Calculated properties

With HSE06, we obtain for orthorhombic As1 B1 H4 (Amm2) a calculated band gap of 5.3 eV.